Computed values

N_O + F near the interface of amorphous SiO2 on amorphous InGaZnO4, at a depth of 1.3 Å in amorphous InGaZnO4 from interface 1 by TASK (remark: one site in one model; a metastable level in HSE06; the glass itself may hold the carrier; its depth differs with its charge; the same calculation in HSE06 missed its lab check) => thermodynamic transition level ε(-1/-2) relative to the valence band maximum of amorphous InGaZnO4 1.58 eV
an O vacancy with added N near the interface of amorphous Al2O3 on amorphous InGaZnO4, 2.5 Å into the amorphous InGaZnO4 from interface 2 by DFT-HSE06 (remark: one site in one model; the glass itself may hold the carrier; the defect moves or rebonds away from this site; includes a wider rearrangement of the stack; an unsure charge correction; this method missed its lab check) => thermodynamic transition level ε(+4/-1) relative to the valence band maximum of amorphous InGaZnO4 2.11 eV